r2SCAN+rVV10 gives HgSe₄Y₂ (P2/c, #13) a magnetic moment per atom of 0.0 μB/atom.

r2SCAN predicts that MgNi₂Sr₂ (P4/mbm, #127) has a volumetric mass density of 4.28 g/cm³, a signed distance to the hull of all other phases (positive above) of 206 meV atom⁻¹, an E_coh of 2.81 eV/atom and a D(EF) of 0.59 per eV per atom.

r2SCAN+rVV10 predicts that Ga4SbAs3 (I-42m) has a volumetric mass density of 5.43 g/cm³, a signed distance to the hull of all other phases (positive above) of 19 meV atom⁻¹ and an E_coh of 3.38 eV/atom.

VASP (PBE) gives a 0.7 µm, 1×10¹⁵ cm⁻³ doped InP layer a VBR of 26.9 V, a decimal logarithm of the current density due to tunnelling at breakdown of 1.92 A/cm² and a field at which the hole impact ionization coefficient reaches 10⁴ cm⁻¹ of 0.300 MV/cm.

PBEsol gives Al₂LuPd (Cmcm, #63) a magnetic moment per atom of 0.0 μB/atom.

PBEsol predicts that B2 AlRh has a magnetic moment per atom of 0.0 μB/atom.

VASP (PBEsol with hybrid band edges) gives GaSb grown at 700 °C (anion share 1) with Zn at a doping level of 10^20.4 cm⁻³ (remark: in holes, at the solubility limit) a base-10 logarithm of the doping limit per cm³ of 20.49.

r2SCAN+rVV10 predicts that HgIInO₆(101̄0) surface (P321, #150) has an IE (semilocal DFT) of 8.13 eV and a semilocal EA of 7.33 eV.

PBE gives Au (Fm3̄m, #225) a theoretical band gap of 0.0 eV. When it is measured, the band gap is 0 eV (a metal, no gap).

PBE predicts that Ag deposited on strained Pd(100) (ε = +2%) at 297 K with a flux of 0.5 ML/s has a step-descent barrier of 0.493 eV.

r2SCAN+D4 predicts that FHfN (R3̄m, #166) has a ΔHf of -2.8 eV/atom.

r2SCAN predicts that GaO₈P₂Sc (I4̄m2, #119) has a magnetic moment per atom of 0.0 μB/atom.